Within HSE06, hexagonal O9Si3Y2 (space group P6_3/mcm, no. 193) is found to have an electron complexity factor (HSE06) of 1, a HSE06 electron effective mass along the lightest direction of 0.57 m₀, a HSE06 electron effective mass along the heaviest direction of 0.59 m₀, a HSE06 minimum direct CB1–CB2 splitting near the CBM of 0.44 eV, an assured n-type complexity factor calculated with the HSE06 hybrid functional of 1 and an assured electron density-of-states effective mass (HSE06) of 0.57 m₀.

Within HSE06, GeO(SO4) (space group C2/c) is found to have an electron complexity factor (HSE06) of 1, a HSE06 electron effective mass along the lightest direction of 0.52 m₀, a HSE06 electron effective mass along the heaviest direction of 0.85 m₀, a HSE06 minimum direct CB1–CB2 splitting near the CBM of 2.61 eV, an assured n-type complexity factor calculated with the HSE06 hybrid functional of 1 and an assured electron density-of-states effective mass (HSE06) of 0.67 m₀.

Within HSE06, tetragonal strontium neodymium aluminum oxide SrNd2Al2O7 (space group I4/mmm, no. 139) (remark: without spin-orbit coupling) is found to have an electron complexity factor (HSE06) of 1, a HSE06 electron effective mass along the lightest direction of 0.53 m₀, a HSE06 electron effective mass along the heaviest direction of 0.78 m₀, a HSE06 minimum direct CB1–CB2 splitting near the CBM of 1.59 eV, an assured n-type complexity factor calculated with the HSE06 hybrid functional of 1 and an assured electron density-of-states effective mass (HSE06) of 0.58 m₀.

Within HSE06, monoclinic BeF2H2O6SSr2 (space group C2, no. 5) is found to have an electron complexity factor (HSE06) of 1, a HSE06 electron effective mass along the lightest direction of 0.50 m₀, a HSE06 electron effective mass along the heaviest direction of 0.59 m₀, a HSE06 minimum direct CB1–CB2 splitting near the CBM of 1.27 eV, an assured n-type complexity factor calculated with the HSE06 hybrid functional of 1 and an assured electron density-of-states effective mass (HSE06) of 0.53 m₀.

Within HSE06, tetragonal yttrium orthoarsenate (space group P4/nbm, no. 125) is found to have an electron complexity factor (HSE06) of 1.5, a HSE06 electron effective mass along the lightest direction of 0.37 m₀, a HSE06 electron effective mass along the heaviest direction of 0.69 m₀, a HSE06 minimum direct CB1–CB2 splitting near the CBM of 1.34 eV, an assured n-type complexity factor calculated with the HSE06 hybrid functional of 1 and an assured electron density-of-states effective mass (HSE06) of 0.51 m₀.

Within HSE06, cubic Cl2O3Si2 (space group I2_13, no. 199) is found to have an electron complexity factor (HSE06) of 1, a HSE06 electron effective mass along the lightest direction of 0.53 m₀, a HSE06 electron effective mass along the heaviest direction of 0.53 m₀, a HSE06 minimum direct CB1–CB2 splitting near the CBM of 1.96 eV, an assured n-type complexity factor calculated with the HSE06 hybrid functional of 1 and an assured electron density-of-states effective mass (HSE06) of 0.52 m₀.

Within HSE06, rhombohedral tristrontium diarsenate (space group R-3m, no. 166) is found to have an electron complexity factor (HSE06) of 1, a HSE06 electron effective mass along the lightest direction of 0.41 m₀, a HSE06 electron effective mass along the heaviest direction of 0.42 m₀, a HSE06 minimum direct CB1–CB2 splitting near the CBM of 1.27 eV, an assured n-type complexity factor calculated with the HSE06 hybrid functional of 1 and an assured electron density-of-states effective mass (HSE06) of 0.41 m₀.

Within HSE06, hexagonal strontium beryllium oxide SrBe3O4 (space group P-62c, no. 190) is found to have an electron complexity factor (HSE06) of 1, a HSE06 electron effective mass along the lightest direction of 0.47 m₀, a HSE06 electron effective mass along the heaviest direction of 0.57 m₀, a HSE06 minimum direct CB1–CB2 splitting near the CBM of 0.65 eV, an assured n-type complexity factor calculated with the HSE06 hybrid functional of 1 and an assured electron density-of-states effective mass (HSE06) of 0.49 m₀.

orthorhombic BeGeN2 (space group Pmc2_1, no. 26) was studied in HSE06, where its electron complexity factor (HSE06) equals 1, its HSE06 electron effective mass along the lightest direction equals 0.26 m₀, its HSE06 electron effective mass along the heaviest direction equals 0.38 m₀, its HSE06 minimum direct CB1–CB2 splitting near the CBM equals 1.27 eV, its assured n-type complexity factor calculated with the HSE06 hybrid functional equals 1 and its assured electron density-of-states effective mass (HSE06) equals 0.31 m₀.